When Zn_Mn in tetragonal MnGe2 (#140) (site fraction 1/8) is calculated with r2SCAN (remark: doubtful: the cells may differ in a second way, such as a distortion that only some of them made, so their differences needn't come from the stated change), the DOS near EF (about ±0.4 eV) is 0.396 states/eV per atom, the spin polarisation in the vicinity of the Fermi level is -18.30 % and the maximum spin magnetic moment on a single atom is 3.380 μB.